Simulation summary

Crystal	Space group	Case	Functional	First inflection of the Li K edge with a whole hole [eV]	First peak of the Li K edge with a whole hole [eV]	Cross-section at the first peak of the Li K edge with a whole hole [Mb]	Tallest peak of the Li K edge with a whole hole [eV]
Rb2LiAlH6	Fm-3m, No. 225	element: Li, hole: whole	r²SCAN, with a whole hole	59.20	59.70	17.73	59.70